DFT results

r²SCAN gives CuScS2 (C2/m) a shear modulus μ of 41 GPa and an E-modulus of 105 GPa. r²SCAN gives Sc2Nb3Si4 (Pnma) a shear modulus μ of 104 GPa and an E-modulus of 254 GPa. r²SCAN gives MnSbTa (P4/nmm) a shear modulus μ of 31 GPa and an E-modulus of 84 GPa. r²SCAN gives CdF3Na3O (P4/mmm) a shear modulus μ of 40 GPa and an E-modulus of 103 GPa. r²SCAN gives C4In3Ta6 (R3m) a shear modulus μ of 69 GPa and an E-modulus of 182 GPa. r2SCAN+U+rVV10 gives lithium molybdate (Fd-3m) a shear modulus μ of 43 GPa and an E-modulus of 108 GPa. r²SCAN gives CsHf4N5 (R-3m) a shear modulus μ of 96 GPa and an E-modulus of 242 GPa. r2SCAN+rVV10 gives BaAgInSe3 (Cmcm) a shear modulus μ of 11 GPa and an E-modulus of 31 GPa. r²SCAN predicts that W26C27 (Amm2) has a shear modulus μ of 270 GPa and an E-modulus of 655 GPa. r²SCAN predicts that In6N4Ni13Pd5 (P4/mmm) has a shear modulus μ of 63 GPa and an E-modulus of 169 GPa. r2SCAN+D4 predicts that molybdenum ditelluride (P2_1/m) has a shear modulus μ of 17 GPa and an E-modulus of 44 GPa. r²SCAN predicts that CrGaO5Si (P-1) has a shear modulus μ of 98 GPa and an E-modulus of 247 GPa. r²SCAN predicts that Co2FeRh9 (P-3m1) has a shear modulus μ of 120 GPa and an E-modulus of 310 GPa. r²SCAN predicts that Al2(CN2)3 (R-3c) has a shear modulus μ of 58 GPa and an E-modulus of 149 GPa. r2SCAN+rVV10 gives O21Y10 (P-1) a shear modulus μ of 60 GPa and an E-modulus of 161 GPa. Experimentally, GeO2 (amorphous, glass) has a Young's modulus of 43.3 GPa. Experimentally, GeO2 (amorphous, vitreous) has a shear modulus of 18.1 GPa (298 K). r²SCAN predicts that germanium dioxide (I4_1/amd) has a shear modulus μ of 100 GPa and an E-modulus of 257 GPa.